DFT results

With CHGNet 0.3.0 (machine-learned potential), we obtain for AlZr2NbO8 (I-4) (uniaxially strained by -1% along [001]) an E_strained − E_unstrained of 0.757 meV atom⁻¹ and a uniaxial normal stress (compression negative) of -2.248 GPa. With PET-MAD-S 1.6 (machine-learned potential), we obtain for a 2D sheet of InGaS2 an average in-plane Young's modulus Y_2D of 67.11 N/m. With LDA, we obtain for CSi3O8 (P3m1) an electron effective mass of 0.61 m_e. Calculations on WMoO6 (Imma) (ε_biax = +3% in the (001) plane) with r2SCAN yield a d_max from W to its first coordination shell of 1.942 Å and a strain component in the direction normal to (001) of -2.439 %. With LDA, we obtain for rock salt tin monotelluride a B_0 of 51 GPa. Experimentally, it has a bulk modulus of 42 GPa (rock-salt). Calculations on Ir5Rh (Pmm2) with PBE yield a crystal density of 20.34 g/cm^3, a mean nearest-neighbor separation of 2.721 Å, an a of 2.745 Å, a unit cell dimension b of 13.35 Å, a lattice constant c of 4.742 Å and a ⟨d_NN⟩ (Ir site, 12-fold coordination) of 2.736 Å. With PBEsol, we obtain for BaSrHfTiO6 (F-43m) a lowest zone-center optical phonon frequency (negative if imaginary) of -67.90 cm^-1. Calculations on Be2C (diberyllium carbide) (Fm-3m) with MACE-MPA-0 (machine-learned potential) (remark: without LO-TO splitting) yield a highest optical phonon frequency at Γ of 599 cm^-1. Calculations on HfTaC2 (P2/m) with LDA yield a DOS near E_F (about ±0.4 eV) of 0.261 states/eV per atom. With LDA, we obtain for MoVN2 (P-6m2) a DOS near E_F (about ±0.2 eV) of 0.409 states/eV per atom and a Fermi velocity averaged over the Fermi surface of 3.615 10⁵ m/s. Calculations on Co2IrAg (Pmm2) with PBEsol yield a net spin moment of 1.01 Bohr magnetons per atom. With PBEsol, we obtain for LaAgO2 (R-3m) (uniaxially strained by -2% along [0001]) a mean atomic volume of 18.8 A^3/atom.